formula; symmetry; case; theory; remark; result; expt.
GaAl4P5; Imm2; -; MACE-MPA-0+D3(BJ) (machine-learned potential); -; formation energy -0.55 eV per atom; -
Ta2BP; R-3m, rhombohedral; (11-20) slab, 8.3 Å film; r²SCAN; -; calculated band gap 0.00 eV; -
YLuN2; P4/mmm, tetragonal; -; DFT-LDA; -; bulk modulus 193 GPa; -
Hf2SnS6; -; neutral S vacancy defect (next to 3 Hf) in a sheet, 27-atom cell; WC; -; work function 5.28 eV; -
quartz (SiO2); P3_221, trigonal; (0001) slab, 10.9 Å film; PBE0@PBE; -; electron affinity 3.70 eV; SiO2 (amorphous): electron affinity = 0.9 eV (298 K)
InGaBi2; P42/nmc; -; GGA-PBE; doubtful; density of states within about 0.2 eV of the Fermi level 0.263 states/eV per atom; -
La2ScInO6; P2_1/c, monoclinic; (010) slab, 11.5 Å film; GGA-PBE; -; calculated smallest direct gap 2.736 eV; -
Mg2SnSiN4; I-4; (100) surface, 9.4 Å film; GGA-PBEsol; -; "mean distance to the nearest neighbour 1.865 Å; distance between the film's outermost nuclei 8.606 Å; shortest distance between two atoms 1.727 Å"; -
InAl2As2Sb; Imm2, orthorhombic; Pb incorporated on the Al sublattice (next to 4 As), 1 in 10; HSE03; doubtful; net spin moment of the cell 1 μB; -
ZrSnS4; P2/m, monoclinic; two-dimensional (2D) nanosheet, 3 layers; HSE; -; ionization potential 7.17 eV; -
HfZrZn; I4mm, tetragonal; (110) slab, 11.4 Å film; GGA-PBEsol; -; density of states within about 0.2 eV of the Fermi level 0.986 states/eV per atom; -
chalcopyrite AgInSe2; I-42d; (110) surface, 6.6 Å film; PBE+D3(BJ); -; ionization potential 5.65 eV; -
Co2NiSi6; P-3m1, trigonal; (11-20) slab, 5.7 Å film; rev-vdW-DF2; -; work function 5.03 eV; -
InBP2; R3m; -; MACE-MPA-0 (machine-learned potential); -; formation energy 0.16 eV per atom; -
AlSc2InN4; P2/m, monoclinic; -; DFT-LDA; -; volume 10.7 Å³ per atom; -
GaBP2; R3m, rhombohedral; neutral interstitial Cu atom, under +1% of biaxial strain in the (0001) plane ({111} on the underlying cubic axes), 28-atom cell, from the pure elements; DFT-LDA; doubtful: it includes the strain energy of another functional's geometry; formation energy 2.22 eV; -
Al5P4As; I-4; (100) surface, 4.4 Å film; revPBE; -; ionization potential 5.40 eV; -
AgCu8N3; Cmmm, orthorhombic; Cd incorporated on the Cu sublattice (site 1 of 3), 1 in 16; GGA-PBEsol; -; "lattice constant a 5.326 Å; lattice constant b 15.99 Å; lattice constant c 3.990 Å; mean distance from the doped site to its 2 nearest neighbours 2.666 Å; change in volume per atom 1.090 %"; -
Ba4Mg2In2SiGe3; Fmm2, orthorhombic; -; GGA-PBEsol; -; formation energy -0.45 eV per atom; -
Cu2InGaO4; P-3m1, trigonal; (10-10) slab, 10.9 Å film; GGA-PBEsol; -; surface energy 0.61 J/m²; -
Cs2O; R-3m, rhombohedral; (11-20) slab, 4.2 Å film; GGA-PBE; -; surface energy 0.08 J/m²; -
Mo4S5Se3; P3m1, trigonal; neutral Se vacancy defect (site 3 of 3), 36-atom cell; PBE+D3(BJ); -; "mean outward shift of the defect site's first shell of neighbours -0.031 Å; largest shift of a host atom 0.032 Å"; -
Ga4Al4P5As3; Cm, monoclinic; neutral interstitial H atom, 32-atom cell, from the pure elements; r²SCAN; doubtful; formation energy 2.16 eV; -
SnSeS; Imma; (110) surface, 13.3 Å film; GGA-PBE; -; electron affinity 5.30 eV; -
Mo2N; P6_3/mmc, hexagonal; neutral interstitial C atom, 24-atom cell; GGA-PBE; -; density of states within about 0.4 eV of the Fermi level 0.527 states/eV per atom; -
Fe3Ni; Fm-3m; -; WC; doubtful: it includes the strain energy of another functional's geometry; energy of mixing from Fe and Ni in the Im-3m structure 32.42 meV/atom; -
SnCdSeTe; R3m, rhombohedral; -; GGA-PBE; -; density of states within about 0.4 eV of the Fermi level 0.173 states/eV per atom; -
Na2HgO2; I4/mmm, tetragonal; -; MACE-MPA-0 (machine-learned potential); -; formation energy -1.18 eV per atom; -
Ga4AlPAs4; Cm, monoclinic; Sn incorporated on the As sublattice (site 3 of 4), 1 in 12; GGA-PBE; -; "lattice constant a 7.006 Å; lattice constant b 4.050 Å; lattice constant c 16.72 Å; mean distance from the doped site to its 4 nearest neighbours 2.594 Å; change in volume per atom 1.683 %"; -
Cd2SeTe; P3m1, trigonal; (11-20) slab, 11.1 Å film; GGA-PBEsol; -; "mean distance to the nearest neighbour 2.645 Å; distance between the film's outermost nuclei 9.584 Å; shortest distance between two atoms 2.557 Å"; -
GeSi3C3Sn; R3m, rhombohedral; -; GGA-PBEsol; -; density of states within about 0.4 eV of the Fermi level 0.136 states/eV per atom; -
In2GaAlO6; P-6m2; neutral H interstitial, 30-atom cell, from the pure elements; revPBE; doubtful: it includes the strain energy of another functional's geometry; formation energy 2.03 eV; -